Calculated properties

We ran r2SCAN+rVV10 on R-3c PrAlO3(11-20) on F-43m CdSe(110) and found that its ideal work of separation is 0.784 J m-2, its minimum interfacial distance is 2.22 angstrom and its dipole potential step across the interface is -0.225 eV.